[r2SCAN with a full core hole] low-density a-InGaZnO4 (ρ = 4.75 g/cm³), O atom (neighbours Zn at 1.92 Å (which has 4 O), Zn at 1.94 Å (4 O), In at 2.04 Å (5 O)), quenched, defect-free, sample ID 1, 1 eV broadening applied, energy calibrant: measured ZnO peak (remark: such values missed their lab check; a learned potential made the glass): O K-edge absorption onset at a cross section of 0.25 Mb = 531.23 eV, O K-edge XAS centroid (528–548 eV) = 538.55 eV, energy of the 1st of 3 peaks in the oxygen K-edge X-ray absorption spectrum = 533.8 eV, photon energy of O K-edge absorption peak 2 of 3 = 537.2 eV, energy position of peak 3 of 3 in the O K-edge absorption spectrum = 545.1 eV
[r2SCAN with half a core hole] amorphous In-Ga-Zn oxide (In:Ga:Zn = 1:3:2), O atom (of a hydroxyl; neighbours Zn at 2.03 Å (which has 5 O), In at 2.11 Å (6 O), Zn at 2.23 Å (6 O); H at 0.967 Å; 0.97 Å from the defect) at interstitial H (charge +1; as a hydroxyl; nearest metals Zn at 2.4 Å, In at 2.4 Å, Zn at 2.5 Å, Zn at 2.7 Å and Zn at 2.7 Å), 1 eV broadening, energy scale calibrated to ZnO's measured peak (remark: such values missed their lab check; a learned potential made the glass): O K-edge absorption onset at a cross section of 0.25 Mb = 533.81 eV, O K-edge XAS centroid (528–548 eV) = 540.08 eV, energy of the 1st of 3 peaks in the oxygen K-edge X-ray absorption spectrum = 535.7 eV, photon energy of O K-edge absorption peak 2 of 3 = 537.3 eV, energy position of peak 3 of 3 in the O K-edge absorption spectrum = 540.8 eV